Compound  Case  Method  Remark  Result
amorphous carbon-doped silicon oxide (SiCOH) with a methyl/Si molar ratio of unity (represented by Si<sub>22</sub>C<sub>22</sub>O<sub>33</sub>H<sub>66</sub>)  one CO2 molecule  r2SCAN+rVV10  not checked against measurements; the glass is a bond-switching model  solution energy at the lowest site (from the free gas, negative if bound, median over 5 cells) -0.40 eV; solution energy at the lowest site with zero-point energy (from the free gas, negative if bound, median over 5 cells) -0.37 eV
hydrogenated amorphous silicon nitride (SiN:H) with 20% H (modelled as Si44N62H26)  one He atom  r2SCAN on r2SCAN+rVV10 geometries  not checked against measurements; the glass is a bond-switching model  solution energy at the lowest site (from the free gas, negative if bound, median over 5 cells) 0.07 eV
a-SiOₓ (x = 1.75, Si<sub>40</sub>O<sub>70</sub> model)  one H2O molecule  r2SCAN on r2SCAN+rVV10 geometries  not checked against measurements; the glass is a bond-switching model  solution energy at the lowest site (from the free gas, negative if bound, median over 5 cells) -0.42 eV
organosilicate glass (SiCOH) with CH3/Si = 2/3 (Si<sub>27</sub>C<sub>18</sub>O<sub>45</sub>H<sub>54</sub> model)  one CH4 molecule  rev-vdW-DF2 on r2SCAN+rVV10 geometries  not checked against measurements; the glass is a bond-switching model  solution energy at the lowest site (from the free gas, negative if bound, median over 5 cells) -0.24 eV